Computed values

Within HSE06 on r2SCAN geometries, α-Ga2O3 (R-3c) with F on 4.17% of the O sites (2.6×10²¹ cm⁻³) (periodic array of neutral dopants, at the undoped r2SCAN lattice, no spin-orbit coupling) (remark: this method missed its lab check) is found to have a m_opt,∥c (undoped host, RBA, matched electron concentration) of 0.538 m_e and an optical effective mass normal to c of the undoped host at the same electron density in the rigid-band approximation of 0.501 m_e.